(100) Ge₃Rh₅ surface (space group Pbam), thickness t = 5.4 Å by r2SCAN+D3(BJ)-ATM (remark: doubtful: it includes the strain energy of another functional's geometry) -> surface energy σ 1.90 J m-2